Calculated properties

| Formula | Symmetry | Functional | Result |
|---|---|---|---|
| Li4AlGa3O8 | #5 | GGA-PBE | ρ 3.573 g cm⁻³; average distance from each atom to its closest neighbor 1.858 Å; unit cell dimension a 7.563 Å; cell length b 7.523 Å; length of lattice vector c 6.402 Å; conventional unit-cell parameter β 90.18 deg |
| HfZr2N3 | #71 | GGA-PBEsol | ρ 9.575 g cm⁻³; average distance from each atom to its closest neighbor 2.248 Å; unit cell dimension a 3.205 Å; cell length b 4.530 Å; length of lattice vector c 9.627 Å; Hf–neighbour distance averaged over the 6 closest atoms 2.242 Å |
| Ti2Ta2NbVSi12 | #5 | r²SCAN | ρ 6.183 g cm⁻³; average distance from each atom to its closest neighbor 2.538 Å; unit cell dimension a 9.434 Å; cell length b 13.04 Å; length of lattice vector c 4.734 Å; conventional unit-cell parameter β 120.1 deg |
| CaAl2SnO6 | R-3 | GGA-PBEsol | ρ 4.130 g cm⁻³; average distance from each atom to its closest neighbor 1.955 Å; unit cell dimension a 5.082 Å; length of lattice vector c 16.65 Å; Al–neighbour distance averaged over the 3 closest atoms 1.888 Å |
| AgMg2GaSe4 | #31 | r²SCAN | ρ 4.395 g cm⁻³; average distance from each atom to its closest neighbor 2.479 Å; unit cell dimension a 8.456 Å; cell length b 7.104 Å; length of lattice vector c 6.819 Å; Se–neighbour distance averaged over the 4 closest atoms 2.556 Å |
| YCo3NiB | P6/mmm | GGA-PBEsol | ρ 7.912 g cm⁻³; average distance from each atom to its closest neighbor 2.223 Å; unit cell dimension a 4.874 Å; length of lattice vector c 6.838 Å; Ni–neighbour distance averaged over the 2 closest atoms 2.411 Å; Co–neighbour distance averaged over the 2 closest atoms 2.029 Å |
| Ni2Al3In3 | #10 | GGA-PBE | ρ 6.175 g cm⁻³; average distance from each atom to its closest neighbor 2.644 Å; unit cell dimension a 5.451 Å; cell length b 3.147 Å; length of lattice vector c 8.735 Å; conventional unit-cell parameter β 103.1 deg |
| GeC2N4 | #224 | GGA-PBE | ρ 1.543 g cm⁻³; average distance from each atom to its closest neighbor 1.290 Å; unit cell dimension a 6.901 Å; Ge–neighbour distance averaged over the 4 closest atoms 1.779 Å |
| Be3Y2As4 | #187 | GGA-PBEsol | ρ 4.388 g cm⁻³; average distance from each atom to its closest neighbor 2.325 Å; unit cell dimension a 7.553 Å; length of lattice vector c 3.865 Å; Y–neighbour distance averaged over the 6 closest atoms 2.913 Å |
| Tl4C2TeS | #160 | GGA-PBEsol | ρ 8.448 g cm⁻³; average distance from each atom to its closest neighbor 2.394 Å; unit cell dimension a 4.007 Å; length of lattice vector c 84.90 Å; S–neighbour distance averaged over the 4 closest atoms 2.687 Å |
| Na8TiSiO8 | P1 | GGA-PBEsol | ρ 2.657 g cm⁻³; average distance from each atom to its closest neighbor 1.997 Å; unit cell dimension a 5.660 Å; cell length b 5.671 Å; length of lattice vector c 8.585 Å; Si–neighbour distance averaged over the 4 closest atoms 1.672 Å |
| Sc2Al3InN6 | #8 | GGA-PBE | ρ 4.921 g cm⁻³; average distance from each atom to its closest neighbor 2.101 Å; unit cell dimension a 15.95 Å; cell length b 3.077 Å; length of lattice vector c 5.392 Å; conventional unit-cell parameter β 109.4 deg |